formula; system; theory; remark; ground-state spin multiplicity
gaseous ReHCl4; -; ωB97M-V//ωB97X-D3(BJ); -; 3
gaseous Ga(SiH3); name: (silyl)gallium; ωB97M-V//ωB97X-D3(BJ); -; 1
gaseous Te(NMe2); -; ωB97M-V//PBE0-D3(BJ); -; 2
gaseous Ni(triaz)2; triaz: 1,3-diisopropyltriazenido; ωB97M-V//PBE0-D3(BJ); a ground state's spin is unsure; 1
gaseous Mo(C6H6)(CO)3; -; ωB97M-V//PBE0-D3(BJ); -; 1
gaseous IrO2I; name: iododioxoiridium; ωB97M-V//ωB97X-D3(BJ); -; 1
gaseous GeFI2⁺; cation of: fluorodiiodogermyl radical; ωB97M-V//ωB97X-D3(BJ); -; 1
gaseous BiO; name: bismuth monoxide; ωB97M-V//ωB97X-D3(BJ); -; 2
gaseous NCl2⁺; cation of: nitrogen dichloride; ωB97M-V//ωB97X-D3(BJ); -; 1
gaseous MoCl; -; ωB97M-V//PBE0-D3(BJ); -; 6
gaseous NiCl2(NMe3); name: dichloro(trimethylamine)nickel; ωB97M-V//ωB97X-D3(BJ); -; 3
gaseous Ni(acnac)2; acnac: 4-methylamino-3-penten-2-onato; ωB97M-V//PBE0-D3(BJ); a ground state's spin is unsure; 3
gaseous Pb(OEt)2; -; ωB97M-V//PBE0-D3(BJ); -; 1
gaseous SiMe(OSiH3); name: methyl(siloxo)silicon; ωB97M-V//ωB97X-D3(BJ); -; 1
gaseous TaFCl; name: chlorofluorotantalum; ωB97M-V//ωB97X-D3(BJ); a ground state's spin is unsure; 4
gaseous SiH(CH2)(CH3)2; -; ωB97M-V//ωB97X-D3(BJ); -; 2